{"compound": "a-Ga-Zn-O (cation ratio Ga:Zn = 1:1)", "system": "Zn atom (neighbours O at 1.88, 1.93 and 1.99 Å; H at 1.65 Å; nearest metal Ga at 2.88 Å; 1.65 Å from the defect) at an O vacancy holding one H (charge +1; as H on metal; the missing O was bonded to 1 Ga and 2 Zn; nearest metals Zn at 2.0 Å, Ga at 2.1 Å, Zn at 2.3 Å, Ga at 2.9 Å and Ga at 3.2 Å)", "method": "LAK ΔSCF on r²SCAN geometries", "remark": "not checked against measurements; a learned potential made the glass; without the cell's charged background, about 0.2 eV higher per unit of positive charge", "core-electron binding energy shift ΔCEBE of Zn 2p from the Zn mean in the defect-free film [eV]": 0.14}
{"compound": "a-In-Zn-O (cation ratio In:Zn = 1:5)", "system": "Zn atom (neighbours O at 1.90, 1.94 and 2.01 Å; H at 1.80 Å; nearest metal Zn at 2.83 Å; 1.8 Å from the defect) at an O vacancy holding one H (charge +1; as H on metal; the missing O was bonded to 1 In and 3 Zn; nearest metals In at 2.0 Å, Zn at 2.1 Å, Zn at 2.3 Å, Zn at 3.1 Å and Zn at 3.2 Å)", "method": "HSE06 ΔSCF on r²SCAN geometries", "remark": "not checked against measurements; a learned potential made the glass; without the cell's charged background, about 0.2 eV higher per unit of positive charge", "core-electron binding energy shift ΔCEBE of Zn 2p from the Zn mean in the defect-free film [eV]": 0.47}